First-principles data

optB88-vdW run on Cs2ZrCl6 (space group Fm-3m), neutral Zr vacancy, 36-atom cell finished: total magnetic moment per cell = 2 μ_B, largest single-site spin moment (m_max) = 0.495 μ_B
HSEsol run on Hf₂TiV₂S₁₀ (space group P3̄m1, no. 164), neutral Ti_V defect, 45-site supercell finished: total magnetic moment per cell = 5.001 μ_B, largest single-site spin moment (m_max) = 1.189 μ_B
DFT (PBEsol) run on MgTi₂O₅ (space group C2/c, no. 15), Sc_Ti defect, 1 in every 12 substituted (remark: doubtful: the moment doesn't fit the electron count, so bands are partly filled on this k-mesh) finished: total magnetic moment per cell = 0.768 μ_B, largest single-site spin moment (m_max) = 0.244 μ_B
r2SCAN meta-GGA run on tetragonal SiS2 (space group I-42d), Pd substituting for Si, 1 in 8 finished: total magnetic moment per cell = 1.999 μ_B, largest single-site spin moment (m_max) = 0.600 μ_B
BEEF-vdW run on ordered Mg₀.₄Cd₀.₆S₀.₆Se₀.₄ (space group Cm, no. 8), P_S defect (next to 1 Cd and 3 Mg), 1 in every 9 substituted finished: total magnetic moment per cell = 1 μ_B, largest single-site spin moment (m_max) = 0.280 μ_B
r2SCAN meta-GGA run on ordered Ga₀.₅Al₀.₅P₀.₇₅As₀.₂₅ (space group Pm, no. 6), neutral V_As defect, 32-site supercell finished: total magnetic moment per cell = 1 μ_B, largest single-site spin moment (m_max) = 0.146 μ_B
r2SCAN+rVV10 run on Y3CuSiSe7 (space group P63), I substituting for Se (site 2 of 3), 1 in 14 (remark: doubtful) finished: total magnetic moment per cell = 0.375 μ_B, largest single-site spin moment (m_max) = 0.066 μ_B
TM run on TlCr₅Se₈ (space group P1̄, no. 2), Ni_Cr defect (site 1 of 3), 1 in every 10 substituted finished: total magnetic moment per cell = 28 μ_B, largest single-site spin moment (m_max) = 3.056 μ_B